First-principles data

With HSE12+SOC, we obtain for the (1 1 0) facet of ZnMoZrHf in P4mm, No. 99 (thickness t = 9.5 Å) a work function of 4.4 eV.

With rVV10, we obtain for a sheet of Hf2Zr2VSe10 in C2/m (2 layers) a work function of 5.7 eV.

With HSE06, we obtain for the (1 0 0) facet of CuY2Se in Cmcm, No. 63 (thickness t = 7.7 Å) a work function of 2.8 eV.

Calculations on a (110) surface slab of Cr2W6V3 (thickness: approx. 8 Å, indexing: ordered cell, substitution: Mn for outermost Cr) with PBEsol yield a work function of 4.6 eV.

With r²SCAN+SOC, we obtain for the (010) surface of SrAu3Sn3 in Pmmn (11.2 Å film) a work function of 4.0 eV.

Calculations on a (0001) surface slab of Ru3Nb (ca. 9 Å thick, outermost ruthenium exchanged for copper) with HSE06 yield a work function of 4.3 eV.

With HSE03, we obtain for the (0 1 0) facet of Ir5Ta in Cmmm, No. 65 (thickness t = 5.8 Å) a work function of 5.0 eV.

With r2SCAN, we obtain for the (0 0 1) facet of Ga3Co4Hf2 in C2/m, No. 12 (thickness t = 7.8 Å) (remark: doubtful) a work function of 4.8 eV.

With r2SCAN, we obtain for a neutral Ga vacancy (site 1 of 6) in a sheet of Ga6Se5S (periodic cell with 36 atoms) (remark: doubtful) a work function of 6.0 eV.

Calculations on the (0 0 1) facet of SnSeTe in Pnma, No. 62 (thickness t = 8.8 Å) with PBEsol+D3 yield a work function of 4.7 eV.

With r2SCAN, we obtain for the (0 0 1) facet of AlPd8 in I4/mmm, No. 139 (thickness t = 7.7 Å) a work function of 4.9 eV.

With HSE03, we obtain for a (110) film of Ba2ZnIn (about 14 Å thick, with Ca for the outermost Ba) a work function of 3.2 eV.

Calculations on the (10-10) facet of In6NiMgSr2 in P-3m1, No. 164 (thickness t = 12.0 Å) with PBEsol (remark: doubtful: the cells may differ in a second way, such as a distortion that only some of them made, so their differences needn't come from the stated change) yield a work function of 3.2 eV.

Calculations on the (0 1 0) facet of CrCoP2 in P21/m, No. 11 (thickness t = 7.7 Å) with PBEsol yield a work function of 4.8 eV.

Calculations on the (0 1 0) facet of CrZr2N3 in Immm, No. 71 (thickness t = 9.0 Å) with optPBE-vdW yield a work function of 2.9 eV.

Calculations on the (11-20) facet of MoW4Nb in P3m1, No. 156 (thickness t = 6.7 Å) with MS-B86bl yield a work function of 4.6 eV.

Calculations on the (0001) facet of HfGe2 in P6222, No. 180 (thickness t = 11.6 Å) with r2SCAN yield a work function of 3.8 eV.

Calculations on the (100) surface of YRh2Sn in I4/mmm (4.5 Å film) with TM yield a work function of 3.5 eV.

Calculations on the (11-20) facet of GaBa in P63/mmc, No. 194 (thickness t = 16.8 Å) with BEEF-vdW yield a work function of 2.9 eV.

Calculations on the (11-20) facet of NbHf3C2Si2 in P3m1, No. 156 (thickness t = 4.8 Å) with PBEsol yield a work function of 3.4 eV.

With LDA, we obtain for the (0 1 0) facet of In2SrBa2As4 in C2/m, No. 12 (thickness t = 8.7 Å) a work function of 2.9 eV.

With r2SCAN, we obtain for the (1 0 0) facet of Ni3Ru4 in C2/m, No. 12 (thickness t = 8.5 Å) a work function of 4.6 eV.

Calculations on Zn substituting for In in a sheet of InGeS3 (1 in 8) with r²SCAN+D3(BJ)-ATM yield a work function of 6.4 eV.

Calculations on the (311) surface of L12 Pt3In in Pm-3m (4.8 Å film) with HSE06 yield a work function of 4.8 eV.

With r2SCAN, we obtain for the (1 0 1) facet of ZnPt5Ti4 in P4/mmm, No. 123 (thickness t = 11.1 Å) a work function of 4.2 eV.

Calculations on the (0 0 1) facet of Sn6Ir4Zr in I-42m, No. 121 (thickness t = 14.4 Å) with r2SCAN yield a work function of 4.7 eV.

With PBEsol, we obtain for the (1 0 0) facet of SnNi5 in Cmmm, No. 65 (thickness t = 7.3 Å) a work function of 4.8 eV.

With optPBE-vdW, we obtain for the (10-10) facet of AlAgZr in P-62m, No. 189 (thickness t = 17.6 Å) a work function of 3.9 eV.

With PBEsol, we obtain for the (0 0 1) facet of Al6CuRh5 in Immm, No. 71 (thickness t = 12.8 Å) a work function of 4.8 eV.

With HSE12, we obtain for a (101) surface slab of HgTi (ca. 14 Å thick, outermost mercury exchanged for palladium) (remark: doubtful) a work function of 3.8 eV.

Calculations on the (0 1 0) facet of Hf5YN6 in C2/m, No. 12 (thickness t = 4.8 Å) with HSEsol yield a work function of 3.6 eV.

Calculations on the (11-20) surface of TiV2NiSi2 in R-3m (5.5 Å film) with PBEsol yield a work function of 4.2 eV.